Ga2O3 with an amorphous structure, reaction Ga-O + H2 → Ga-H + H-O of one molecule with one Ga-O bond, TS for attack on Ga at one typical site: 1.84 Å bond, Ga with 5 O neighbors, leaving O with 3 Ga neighbors, angles to the bond 99° and 129° by r2SCAN+rVV10 (remark: a learned potential made the glass; other bonds change too; reducing the cations instead may be far more favourable; the attacked bond doesn't fully break) => imaginary wavenumber with the rest of the glass held still 855 cm-1, distance from the attacked Ga to the leaving O 2.37 Å, distance from the attacked Ga to the molecule's attacking H 1.77 Å, distance from the molecule's attacking H to the transferred H 0.99 Å, distance from the leaving O to the transferred H 1.24 Å
(0001) LaF3 surface, ligand transfer F* + SiHCl(CH3)2 → H* + SiFCl(CH3)2, which hands H to a top La atom (originally bonded to 9 F), surface area of 1.33 nm² per cell by transition-state theory on r2SCAN+rVV10 (remark: this method missed its lab check on barriers; a higher saddle may lie on the way; a lower path may exist; the barrier may be largely the molecule's release from another site; the products lie above the transition state; the saddle covers only a later part of the step) => log10 of the rate of crossing the barrier in s⁻¹ (from the gas at 1 Torr, per free site, 150 °C) -6.4, log10 of the rate of crossing the barrier in s⁻¹ (from the gas at 1 Torr, per free site, 250 °C) -5.2, log10 of the rate of crossing the barrier in s⁻¹ (from the gas at 1 Torr, per free site, 350 °C) -4.4, log10 of the rate constant of crossing the barrier in s⁻¹ (from the adsorbed state, 150 °C) -0.8, log10 of the rate constant of crossing the barrier in s⁻¹ (from the adsorbed state, 250 °C) 1.6, log10 of the rate constant of crossing the barrier in s⁻¹ (from the adsorbed state, 350 °C) 3.2
interstitial molecular N2 in amorphous gallium zinc oxide (Ga:Zn = 5:1), defect charge 0, in molecular form as N2, without metal–nitrogen bonding by r²SCAN (remark: a learned potential made the glass) => highest harmonic wavenumber of the defect's atoms, with the host held 2384 cm-1
amorphous gallium zinc oxide with an atomic Ga:Zn ratio of 1:5, Zn atom (bonded to 4 O; 2.65 Å from the defect) at an O vacancy (charge +2; the missing O was bonded to 5 Zn; nearest metals Zn at 2.3 Å, Zn at 2.3 Å, Zn at 2.4 Å, Zn at 2.6 Å and Zn at 2.7 Å) by r²SCAN (remark: such values missed their lab check; a learned potential made the glass; includes a lasting rearrangement of the glass) => quadrupole coupling C_Q of ⁶⁷Zn 26.2 MHz, field-gradient asymmetry η 0.65